First-principles data

A C atom (in C6H5S; bonded to 2 C and S, and to Ru of the surface) of reacted PhSH (split into C6H5S (on O and Ru) and H (on Ru)) on O-precovered Ru(0001) (0.25 ML, hcp sites, 2×2) (adsorbed at a surface density of 0.99 × 10¹⁴ per cm²) was studied in r²SCAN+rVV10 (remark: other products may be lower), where its smallest bonded C–C distance equals 1.41 Å, its upper end of the C–C bond-length range equals 1.54 Å, its d_C-S equals 1.79 Å, its bond length between adsorbate C and surface Ru equals 2.15 Å and its z coordinate relative to the highest non-hydrogen atom of the slab without adsorbate equals 0.9 Å.

Within r²SCAN+rVV10, a C atom (bonded to 3 C and Ru) of intact adsorbed Ru(EtCp)2 on bare W(110) (coverage 0.88 per nm²) (remark: partly dissociated, with a bond stretched by over 18%) is found to have a smallest bonded C–C distance of 1.43 Å, an upper end of the C–C bond-length range of 1.50 Å, a d_C-Ru of 2.23 Å and a z coordinate relative to the highest non-hydrogen atom of the slab without adsorbate of 3.6 Å.

Within r²SCAN+rVV10, a C atom (bonded to 2 C and O, and to Ru of the surface; one of 2 alike) of intact adsorbed acetylacetone (enol) on bare RuAl(110) (coverage 1.00 per nm²) is found to have a smallest bonded C–C distance of 1.43 Å, an upper end of the C–C bond-length range of 1.50 Å, a d_C-O of 1.45 Å, a bond length between adsorbate C and surface Ru of 2.16 Å and a z coordinate relative to the highest non-hydrogen atom of the slab without adsorbate of 2.0 Å.

A C atom (bonded to 3 C and Ir) of gaseous (1,5-cyclooctadiene)(ethylcyclopentadienyl)iridium (Ir(EtCp)(cod)) (isolated molecule) was studied in r²SCAN+rVV10, where its smallest bonded C–C distance equals 1.42 Å, its upper end of the C–C bond-length range equals 1.50 Å and its d_C-Ir equals 2.31 Å.

Within r²SCAN+rVV10, a C atom (in C8H10O2Ru; bonded to 3 C and Ru; one of 2 alike) of reacted tricarbonyl(2,3-dimethylbutadiene)ruthenium (split into C8H10O2Ru (on Mo and O) and CO (on Mo)) on 0.5 ML O(3-fold hollow)/Mo(110)-(2×1) (adsorbed at a surface density of 0.89 × 10¹⁴ per cm²) (remark: other products may be lower) is found to have a smallest bonded C–C distance of 1.41 Å, an upper end of the C–C bond-length range of 1.50 Å, a d_C-Ru of 2.24 Å and a z coordinate relative to the highest non-hydrogen atom of the slab without adsorbate of 3.1 Å.

Within r²SCAN+rVV10, a C atom (bonded to 3 C and Ru; one of 2 alike) of gaseous tricarbonyl(2,3-dimethylbutadiene)ruthenium (Ru(dmbd)(CO)3) (single molecule in vacuum) is found to have a smallest bonded C–C distance of 1.43 Å, an upper end of the C–C bond-length range of 1.50 Å and a d_C-Ru of 2.21 Å.

Within r²SCAN+rVV10, a C atom (bonded to 2 C and N) of intact adsorbed aniline on clean (100) surface of silicon with p(2×2) ordering of buckled dimers (adsorbed at a surface density of 0.85 × 10¹⁴ per cm²) is found to have a smallest bonded C–C distance of 1.34 Å, an upper end of the C–C bond-length range of 1.50 Å, a d_C-N of 1.47 Å and a z coordinate relative to the highest non-hydrogen atom of the slab without adsorbate of 1.7 Å.

A C atom (bonded to 4 C) of intact adsorbed tBuCOOH on dehydrated a-SiO2 (strained, exposed Si sites, 1.4 free OH nm⁻²) (adsorbed at a surface density of 0.69 × 10¹⁴ per cm²) was studied in r²SCAN+rVV10 (remark: one small patch, and a learned potential made the glass; the surface is metastable, as it has a lower form; at best metastable, as a reacted form is lower), where its smallest bonded C–C distance equals 1.50 Å, its upper end of the C–C bond-length range equals 1.55 Å and its z coordinate relative to the highest non-hydrogen atom of the slab without adsorbate equals 1.7 Å.

A C atom (bonded to 3 C) of gaseous benzaldehyde (single molecule in vacuum) was studied in r²SCAN+rVV10, where its smallest bonded C–C distance equals 1.39 Å and its upper end of the C–C bond-length range equals 1.47 Å.

A C atom (in C5H11O2; bonded to 4 C) of reacted tBuCOOH (turned into C5H11O2 (with H from the slab, on Si)) on Si0.5Ge0.5(100)-(2×1), with one H on each dimer atom (coverage 0.82 per nm²) was studied in r²SCAN+rVV10 (remark: one random arrangement of the alloy; other products may be lower), where its smallest bonded C–C distance equals 1.53 Å, its upper end of the C–C bond-length range equals 1.54 Å and its z coordinate relative to the highest non-hydrogen atom of the slab without adsorbate equals 3.4 Å.

Within r²SCAN+rVV10, a C atom (bonded to 4 C) of intact adsorbed dicobalt hexacarbonyl tert-butylacetylene on clean amorphous InGaZnO4 (adsorbed at a surface density of 0.86 × 10¹⁴ per cm²) (remark: one small patch, and a learned potential made the glass) is found to have a smallest bonded C–C distance of 1.50 Å, an upper end of the C–C bond-length range of 1.54 Å and a z coordinate relative to the highest non-hydrogen atom of the slab without adsorbate of 2.6 Å.

Within r²SCAN+rVV10, a C atom (bonded to 3 C and Mn) of gaseous tricarbonyl(methylcyclopentadienyl)manganese (Mn(MeCp)(CO)3) (single molecule in vacuum) is found to have a smallest bonded C–C distance of 1.42 Å, an upper end of the C–C bond-length range of 1.49 Å and a d_C-Mn of 2.16 Å.

A C atom (bonded to 3 C and Y; one of 3 alike) of gaseous tris(methylcyclopentadienyl)yttrium (Y(MeCp)3) (single molecule in vacuum) was studied in r²SCAN+rVV10, where its smallest bonded C–C distance equals 1.41 Å, its upper end of the C–C bond-length range equals 1.50 Å and its d_C-Y equals 2.69 Å.

Within r²SCAN+rVV10, a C atom (in C14H17Ru; bonded to 3 C and Ru; one of 2 alike) of the adsorbed product of the step Ru(EtCp)2 → C14H17Ru* + H* (Ru(EtCp)2 dissociates at a C-H bond of an ethyl's CH3) on O-covered Ir(111) (0.25 ML, fcc sites, 2×2) (adsorbed at a surface density of 0.98 × 10¹⁴ per cm²) (remark: the product may have lower forms) is found to have a smallest bonded C–C distance of 1.43 Å, an upper end of the C–C bond-length range of 1.50 Å, a d_C-Ru of 2.22 Å and a z coordinate relative to the highest non-hydrogen atom of the slab without adsorbate of 3.0 Å.

A C atom (bonded to 2 C and O, and to Si of the surface) of intact adsorbed acetylacetone (enol) on bare C54-TiSi2(001) (coverage 0.64 per nm²) was studied in r²SCAN+rVV10 (remark: the thin slab distorts; the surface is metastable, as it has a lower form), where its smallest bonded C–C distance equals 1.49 Å, its upper end of the C–C bond-length range equals 1.52 Å, its d_C-O equals 1.54 Å, its bond length between adsorbate C and surface Si equals 2.00 Å and its z coordinate relative to the highest non-hydrogen atom of the slab without adsorbate equals 2.1 Å.

Within r²SCAN+rVV10, a C atom (bonded to 2 C and O) of intact adsorbed hexafluoroacetylacetone (enol) on OH-terminated m-ZrO2(-111) (4.5 bridging OH nm⁻²) (adsorbed at a surface density of 0.75 × 10¹⁴ per cm²) (remark: at best metastable, as a reacted form is lower; a bond of the surface opens) is found to have a smallest bonded C–C distance of 1.34 Å, an upper end of the C–C bond-length range of 1.51 Å, a d_C-O of 1.35 Å and a z coordinate relative to the highest non-hydrogen atom of the slab without adsorbate of 1.8 Å.